Computed values

Within DFT-PBEsol, Co substituting for Pd in PdCd3 in Pm-3m (1 in 8) is found to have a substitutional energy of 1.85 eV.
Within DFT-PBEsol, the point defect Ag_Au in Sn2InAu in P4mm, #99 (25% Ag substitution) is found to have a unit-cell parameter a of 3.343 angstrom, a cell parameter along the c axis of 8.322 angstrom, an average bond length at the dopant site (8 nearest neighbors) of 2.989 angstrom and a change in cell volume per atom of -0.143 %.